DFT results

[PBEsol on HSE06 geometries] monoclinic Ga2O3, C(i), charge +1, spin 1/2, about C1 symmetry, nucleus: Ga with 6 O at 1.93 to 2.08 Å, 3.2 Å from the atom with the most spin (remark: this charge is never the stable one; the isotropic part lacks core polarization): ⁶⁹Ga isotropic hyperfine coupling = 235 MHz, ⁶⁹Ga anisotropic hyperfine parameter b (A∥ = a + 2b) = 5.15 MHz
[PBEsol on HSE06 geometries] gallium nitride GaN, W(i), charge +1, spin 1/2, about Cs symmetry, nucleus: Ga with 4 N at 1.93 to 1.96 Å, 4.01 Å from the atom with the most spin, mean of 2 alike (remark: the isotropic part lacks core polarization): ⁶⁹Ga isotropic hyperfine coupling = -7.91 MHz, ⁶⁹Ga anisotropic hyperfine parameter b (A∥ = a + 2b) = 1.01 MHz
[DD-PBE0 on HSE06 geometries] gallium phosphide GaP, O(P)–Mg(Ga) complex, charge -1, spin 1/2, about Cs symmetry, nucleus: Ga with 3 P at 2.36 to 2.38 Å, with the most spin (remark: the isotropic part lacks core polarization): ⁶⁹Ga isotropic hyperfine coupling = 1764 MHz, ⁶⁹Ga anisotropic hyperfine parameter b (A∥ = a + 2b) = 80.2 MHz
[DD-PBE0 on HSE06 geometries] zinc-blende GaAs (F-43m), Pt on Ga's site, charge -2, spin 1/2, about Cs symmetry, nucleus: Ga with 4 As at 2.43 to 2.47 Å, 3.84 Å from the atom with the most spin, mean of 2 alike (remark: the isotropic part lacks core polarization): ⁶⁹Ga isotropic hyperfine coupling = 123 MHz, ⁶⁹Ga anisotropic hyperfine parameter b (A∥ = a + 2b) = 5.15 MHz